hydroxylated wurtzite ZnO(0001), with 5.6 bridging OH per nm², surface O atom (bonded to H and Zn, and to Al of the adsorbate; donating an H bond to O; 0.6 Å above the adsorbate-free surface's top heavy atom; one of 2 alike) beside reacted AlCl3 (split into AlCl2 (on O and Zn) and Cl (on Zn)), coverage 0.92 per nm²
functional: r2SCAN ΔSCF on r2SCAN+rVV10 geometries
remark: its lab check passed, but had no case like this; the slab has an unscreened polarization field; other products may be lower
relaxation contribution to the O 1s chemical shift with respect to the substrate peak: 1.41 eV